compound & system & theory & remark & result \\
\hline
interstitial O at the metastable form of the coincidence interface of Al-terminated θ-CuAl2(001) with Ta-terminated WC-type TaN(0001) & interfacial solute density of one atom per 1.08 nm², 3:15 surface cells in coincidence at 15°, TaN side strained by 0.1% and -3.7% & r2SCAN meta-GGA & this method missed its lab check; an idealized interface, with no sites tried inside the TaN; the clean interface may be only metastable; the host has moments that may be an artifact; the conductor would break within itself first; the fracture surfaces are metastable & change in Griffith work of interfacial separation per solute atom (Rice-Wang, negative if embrittling), solute on the CuAl$_{2}$ fracture surface -0.24 eV; change in Griffith work of interfacial separation due to the solute, per unit area, solute on the CuAl$_{2}$ free surface after cleavage -0.04 J/m^2 \\
Ni-doped Cu Σ5 (310)[001] symmetric tilt grain boundary (fcc) & 1 solute atom per 0.81 nm² & r2SCAN meta-GGA & only its sign was checked against measurements & free-surface minus interface segregation energy per solute atom (Rice-Wang, negative = embrittling), with the most stable site on either fracture surface -0.01 eV; ΔW$_{sep}$ (solute at its lowest-energy fracture-surface site) 0.00 J/m^2 \\
S occupying Al sites at the (211) twin boundary of θ-CuAl$_{2}$ & 1 solute atom per 0.74 nm² & DFT (PBEsol) & not checked against measurements & Rice-Wang change in work of separation per solute atom, solute left in its as-cleaved position (negative if embrittling) -0.89 eV \\
Si at the Σ3 (112)[1$\bar{1}$0] symmetric tilt grain boundary of bcc W & 1 solute atom per 0.74 nm² & DFT (PBEsol) & only its sign in r2SCAN was checked against measurements & free-surface minus interface segregation energy per solute atom (Rice-Wang, negative = embrittling), with the most stable site on either fracture surface -1.66 eV \\
interstitial F at the coincidence interface of Pnma NiSi(010) with two sheets of graphene & 1.13 nm² per solute atom, 4:21 coincidence of surface unit cells, 12.6° in-plane rotation, strain in graphene of 2.4% and 1% & r²SCAN+rVV10 & the same calculation in r2SCAN missed its lab check; an idealized interface, with no sites tried inside the graphene & Rice-Wang strengthening energy η per solute atom (η < 0 for embrittlement, solute on the graphene side after separation) 3.68 eV; change in the work of separation per area (solute on the graphene fracture surface) 0.52 J/m² \\
Sb_Si substitutional defect at the coincidence-site-lattice interface of Si-terminated CoSi$_{2}$(111) with β-phase Si$_{3}$N$_{4}$(0001) & interfacial solute density of one atom per 0.49 nm², 4:1 surface cells in coincidence at 0°, Si$_{3}$N$_{4}$ side strained by -1.2% and -1.2% & DFT (PBEsol) & the same calculation in r2SCAN missed its lab check; an idealized interface, with no sites tried inside the Si3N4; the fracture surfaces are metastable & change in Griffith work of interfacial separation per solute atom (Rice-Wang, negative if embrittling), solute on the CoSi$_{2}$ fracture surface -2.05 eV \\
S_Ti at the coherent C54-TiSi$_{2}$(001)/O-terminated SiO$_{2}$(0001) (α-quartz) interface & one solute atom per 0.59 nm², matched at 1:1 surface cells, rotated by 0.1°, SiO$_{2}$ strained by -2.9% and -3.4%, with a the shortest axis and c the longest & r2SCAN meta-GGA & this method missed its lab check; an idealized interface, with no sites tried inside the SiO2; a lower, rearranged form isn't counted; the fracture surfaces are metastable; the host has moments that may be an artifact; the conductor would break within itself first; the bare oxygen-rich face may have a lower form & change in Griffith work of interfacial separation per solute atom (Rice-Wang, negative if embrittling), solute on the TiSi$_{2}$ fracture surface -3.62 eV; change in Griffith work of interfacial separation due to the solute, per unit area, solute on the TiSi$_{2}$ free surface after cleavage -0.98 J/m^2 \\
F at the Σ9 (114)[1-10] symmetric tilt grain boundary in bcc Mo & one solute atom per 0.84 nm² & DFT (PBEsol) & only its sign in r2SCAN was checked against measurements & free-surface minus interface segregation energy per solute atom (Rice-Wang, negative = embrittling), with the most stable site on either fracture surface -3.06 eV \\
N at the Σ3 (111)[1-10] symmetric tilt grain boundary in fcc Ir & one solute atom per 0.77 nm² & DFT (PBEsol) & only its sign in r2SCAN was checked against measurements & free-surface minus interface segregation energy per solute atom (Rice-Wang, negative = embrittling), with the most stable site on either fracture surface -3.16 eV \\
Mo substituting for Rh at the Σ5 (310)[001] symmetric tilt grain boundary in CsCl-type RhAl & one solute atom per 0.84 nm² & RPBE & not checked against measurements & Rice-Wang change in work of separation per solute atom, solute left in its as-cleaved position (negative if embrittling) 1.28 eV \\
Cu-decorated (21$\bar{3}$1) twin boundary in hcp Ru & 1 solute atom per 0.93 nm² & RPBE & only its sign in r2SCAN was checked against measurements & free-surface minus interface segregation energy per solute atom (Rice-Wang, negative = embrittling), with the most stable site on either fracture surface -0.84 eV \\
Ru at the coincidence interface of Mo(110) with Ti-terminated TiN(111) & one solute atom per 0.98 nm², matched at 14:13 surface cells, rotated by 0.8°, TiN strained by 0.2% and -2.7% & DFT (PBEsol) & the same calculation in r2SCAN missed its lab check; an idealized interface, with no sites tried inside the TiN & change in Griffith work of interfacial separation per solute atom (Rice-Wang, negative if embrittling), solute on the TiN fracture surface 0.38 eV \\
P in place of W at the WSi$_{2}$(110) (tetragonal) / TiN(111) (Ti-terminated) coincidence interface & interfacial solute density of one atom per 0.71 nm², 4:9 surface cells in coincidence at 0.2°, TiN side strained by 1.2% and 0.4% & RPBE & the same calculation in r2SCAN missed its lab check; an idealized interface, with no sites tried inside the TiN; the conductor would break within itself first & change in Griffith work of interfacial separation per solute atom (Rice-Wang, negative if embrittling), solute on the TiN fracture surface -2.56 eV \\
Pb-doped Σ7 (321)[$\bar{1}$11] symmetric tilt grain boundary in fcc Au & 1 solute atom per 0.95 nm² & DFT (PBEsol) & only its sign in r2SCAN was checked against measurements & Rice-Wang change in work of separation per solute atom, solute left in its as-cleaved position (negative if embrittling) -0.63 eV \\
Mg impurity at the coincidence interface of (111)-oriented Cu and (0001)-oriented Ru & 0.72 nm² of interface per solute atom, supercell with 13:12 surface cells, rotation angle 16.1°, in-plane strains in Ru of -2.7% and -2.7% & RPBE & the same calculation in r2SCAN missed its lab check; an idealized interface, with no sites tried inside the Ru; the conductor would break within itself first & Rice-Wang ΔW$_{sep}$ per solute, solute retained on the cleaved Cu surface (< 0 embrittling) -0.12 eV \\
S substituting for Al at the coincidence interface of NiAl(110) with Si-terminated 3C-SiC(111) & interfacial solute density of one atom per 1.16 nm², 10:14 surface cells in coincidence at 10.9°, SiC side strained by 1.4% and -0.6% & r2SCAN meta-GGA & this method missed its lab check; an idealized interface, with no sites tried inside the SiC & change in Griffith work of interfacial separation per solute atom (Rice-Wang, negative if embrittling), solute on the NiAl fracture surface -0.15 eV; change in Griffith work of interfacial separation due to the solute, per unit area, solute on the NiAl free surface after cleavage -0.02 J/m^2 \\